First-principles data

Calculations on H guest atoms at the symmetric (10-12)[1-210] tilt boundary of hcp Ru (1.46 solute atoms per nm²) with RPBE (remark: the same calculation in r2SCAN missed its lab check) yield a segregation energy from its most stable site in bulk Ru (negative if bound) (most stable site) of -0.08 eV.